DFT results

Task: estimate the HISS + transition-state theory with a kT/h prefactor result for a Si dangling bond (backed by two Si and one O) near the interface of SiO2 on Si(001) (1.2 Å into the Si from interface 1, total charge +1, reaction: Si-H + H on an anion → bare Si + H2) (remark: one path at one site in one model; the same calculation in HSE06 missed its lab check).
Answer: log10 of the reverse-reaction rate per second with zero-point vibrational energy correction, 125 °C 4.5 and log10 of the reverse-reaction rate per second with zero-point vibrational energy correction, 400 °C 8.2